1. cubic Nb (niobium metal) (space group Im-3m, #229), F bound to a monovacancy, equilibrated vacancies, P_HF = P_H2 = 1 bar, provided no compound phase forms: PBEsol on rescaled r2SCAN geometries (remark: not checked against measurements) log₁₀ ceq (dissolved F atoms per host atom, T = 100 °C) -31.8, log₁₀ ceq (dissolved F atoms per host atom, T = 400 °C) -19.2, log₁₀ ceq (dissolved F atoms per host atom, T = 800 °C) -13.2